Simulation summary

crystal & space group & case & functional & remark & result \\
\hline
γ′-Ni4N & - & ε_biax = -1.6% in the (001) plane & OFR2 & - & atomic volume 9.8 A^3/atom \\
cubic GaCuPtIr & F-43m & - & DFT (PBEsol) & without LO-TO splitting & highest Γ-point phonon frequency 215 cm⁻¹ \\
LuCo2Ge2 & I4/mmm & +1.5% uniaxial strain along [001] & DFT (LDA) & - & density of states within about 0.2 eV of the Fermi energy 0.549 states/eV per atom; strain energy 1.333 meV/atom; axial stress under uniaxial loading (tensile positive) 2.386 GPa \\
cubic CdCuAgSc & F-43m & in the unit cell of ScAgCuIn & DFT (r2SCAN) & without LO-TO splitting & highest Γ-point phonon frequency 211 cm⁻¹ \\
NbAgCo4 & F-43m & - & optPBE-vdW & - & atomic volume 12.8 A^3/atom \\
tetragonal PtCo2Ni & P4/mmm & - & hybrid DFT (HSE06) & - & vt (polycrystal) 2.584 km s⁻¹; ΘD (elastic) 365.3 K \\
tetragonal PdLiCsH2 & I4mm & - & DFT (PBEsol) & without LO-TO splitting & highest Γ-point phonon frequency 1851 cm⁻¹ \\
tetragonal Mn2YGeSi & I4mm & - & HSE12s & doubtful & minimum optical phonon frequency ω_min at the Γ point (imaginary modes negative) 138.2 cm⁻¹ \\